PBE0 predicts that a neutral vacant Pb site (VPb) (8-fold site) in O9 Pb3 Ti2 Zr1 (space group No. 6) (simulation box of 30 atoms) has a calculated gap between filled and empty levels of 2.629 eV.
DFT (PBEsol) predicts that a neutral vacant C site (VC) (site 3 of 6) in C6 Si5 Sn1 (space group No. 156) (simulation box of 48 atoms) has a calculated gap between filled and empty levels of 0.000 eV.
rev-vdW-DF2 predicts that a substitutional Sb atom (SbTe) in trigonal Te (space group No. 154) (11.1% Sb-doped) has a calculated gap between filled and empty levels of 0.000 eV.
DFT (PBEsol) predicts that S substituting for Ge (SGe) (site 3 of 6) in ordered Si0.5Ge0.5 (space group No. 156) (1 out of 18) has a calculated gap between filled and empty levels of 0.000 eV.